Within rev-vdW-DF2, the band of the Si-O stretch of OH bonded to Si (mixed with the bend of OH bonded to Si; motion of the slab's own bonds; the lower in wavenumber of 2 such; 2 modes per cell) at the reacting site before the step O-H* + Ir(MeCp)(chd) → O-Ir(chd)* + MeCpH (chd = 1,3-cyclohexadiene) on α-cristobalite SiO₂(101) slab bearing 4.9 single silanols (≡Si-OH) per square nanometer of surface (slab model with a cell area of 1.6 nm²) (remark: not checked against measurements) is found to have an IR intensity per cell with the field normal to the surface of 200 km/mol.

The band of the Mo-Cl stretch of Cl bonded to Mo (one mode per cell) at the reacting site after the step Si-H* + MoOCl4 → Si-MoOCl3* + HCl on Si(100)-(2×1) with the dangling bond of each dimer atom saturated by H (slab model with a cell area of 1.2 nm²) was studied in rev-vdW-DF2 (remark: not checked against measurements; the product may have lower forms), where its IR intensity per cell with the field normal to the surface equals 63 km/mol.